With RPBE-D3//r2SCAN+rVV10, we obtain for hexafluoroacetylacetone (enol) adsorbed on Si0.5Ge0.5(100)-(2×1), with one Cl on each dimer atom (coverage 0.82 per nm², intact) (remark: not checked against measurements; one random arrangement of the alloy) an E_slab+ads − E_slab − E_ads,free of -0.29 eV.

Calculations on N(CH3)3 adsorbed on the W(110) surface with RPBE//rev-vdW-DF2 (remark: the same calculation in rev-vdW-DF2 missed its lab check) yield a chemisorption or physisorption energy (negative if bound) of -0.17 eV and a formation energy w.r.t. CH4(g) + NH3(g) + H2(g) of 2.99 eV.

Calculations on AlCl3 on C(100)-(2×1):H with one H per dimer carbon (coverage 0.99 per nm², intact) with RPBE-D3//r2SCAN+rVV10 (remark: not checked against measurements; counts from the monomer, though the vapour can be largely dimers) yield an E_slab+ads − E_slab − E_ads,free of -0.43 eV.

Calculations on TaBr5 adsorbed on Al-terminated Al3Ta(110) precovered with 7.2 Br per nm² (1.4 nm² cell) with optB88-vdW//rev-vdW-DF2 (remark: the same calculation in rev-vdW-DF2 missed its lab check on clean surfaces; the surface itself rearranges; may include a further rebuilding of the surface) yield a chemisorption or physisorption energy (negative if bound) of -0.65 eV.

Calculations on BMe3 adsorbed on α-quartz SiO2(0001) with 9.7 geminal silanols per nm² (coverage 0.70 per nm², intact) with ωB97M-V//r2SCAN+rVV10 (remark: the same calculation in r2SCAN+rVV10 missed its lab check) yield an E_slab+ads − E_slab − E_ads,free of -0.40 eV.

Calculations on SiMe3(OH) adsorbed on hydroxylated monoclinic HfO2(-111), with 2.3 terminal OH and 2.3 bridging OH per nm² (coverage 0.76 per nm², intact) with RPBE-D3//r2SCAN+rVV10 (remark: not checked against measurements) yield an E_slab+ads − E_slab − E_ads,free of -1.32 eV.

Calculations on O adatom on a bare Rh(111) slab (coverage 1.01 per nm²) with RPBE (remark: the same calculation in r2SCAN+rVV10 missed its lab check) yield an E_slab+ads − E_slab − E_ads,free of -4.64 eV and an adsorption energy relative to ½ O2 of -1.74 eV.

Calculations on CH3F on the Al-terminated (100) surface of RuAl with rev-vdW-DF2 (remark: this method missed its lab check) yield a chemisorption or physisorption energy (negative if bound) of -0.30 eV and a formation energy w.r.t. CH4(g) + HF(g) + H2(g) of 0.81 eV.